Simulation summary

r²SCAN+D3(BJ) gives a neutral S vacancy (site 2 of 4) in WMo3S4Se4 (space group P3m1) (36-atom cell, from the pure elements) a defect formation enthalpy ΔH<sub>f</sub> of 3.47 eV.

MACE-MPA-0 (machine-learned potential) gives neutral antisite Cu on the Ag sublattice in Ta<sub>2</sub>AgCu<sub>3</sub> (space group P3m1) (24-atom cell, from the pure elements) a defect formation enthalpy ΔH<sub>f</sub> of -0.12 eV.

SevenNet-0 (machine-learned potential) gives a neutral I monovacancy (next to 1 Cd and 2 Mg) in a sheet of ordered Mg<sub>0.5</sub>Cd<sub>0.5</sub>I<sub>2</sub> (36-atom cell, from the pure elements) a defect formation enthalpy ΔH<sub>f</sub> of 1.30 eV.

PBE gives a neutral Si-on-Ge antisite (next to 1 Ge and 3 Si) in SiGe (space group Amm2) (under -1.2% of biaxial strain in the (100) plane ({110} on the underlying cubic axes), 32-atom cell, Ge-rich) a defect formation enthalpy ΔH<sub>f</sub> of -0.12 eV.

PET-OMat-S (machine-learned potential) predicts that a neutral Si-on-Ge antisite (site 1 of 6) in SnSi2Ge3 (space group P1) (24-atom cell, from the pure elements) has a defect formation enthalpy ΔH<sub>f</sub> of 0.14 eV.

LDA gives a neutral Nb monovacancy in ilmenite-type LN (space group R-3) (40-atom cell, from the pure elements) (remark: doubtful: it includes the strain energy of another functional's geometry) a defect formation enthalpy ΔH<sub>f</sub> of 17.46 eV.

PBE predicts that a neutral Sc vacancy (site 1 of 2) in Sc3InN4 (space group I4/mmm) (32-atom cell, from the pure elements) has a defect formation enthalpy ΔH<sub>f</sub> of 8.69 eV.

r2SCAN gives neutral antisite Ge on the Ti sublattice (site 2 of 2) in ZrTi<sub>2</sub>GeO<sub>8</sub> (space group Pm) (24-atom cell, from the pure elements) a defect formation enthalpy ΔH<sub>f</sub> of 4.80 eV.

PBE predicts that a neutral Mo vacancy (site 1 of 2) in MoN (space group P63/mmc) (32-atom cell, N-rich) (remark: doubtful: it includes the strain energy of another functional's geometry) has a defect formation enthalpy ΔH<sub>f</sub> of -0.04 eV.

PET-MAD-S 1.6 (machine-learned potential) predicts that neutral antisite Si on the Pd sublattice (site 1 of 2) in Pt<sub>3</sub>PdSi<sub>2</sub> (space group Amm2) (36-atom cell, from the pure elements) has a defect formation enthalpy ΔH<sub>f</sub> of 1.95 eV.

r2SCAN predicts that a neutral Ti vacancy (site 2 of 2) in Ti4HgPbC2 (space group P-6m2) (32-atom cell, from the pure elements) has a defect formation enthalpy ΔH<sub>f</sub> of 4.50 eV.

PBEsol predicts that a neutral K vacancy in KNi2Se2 (space group I4/mmm) (25-atom cell, from the pure elements) has a defect formation enthalpy ΔH<sub>f</sub> of 1.73 eV.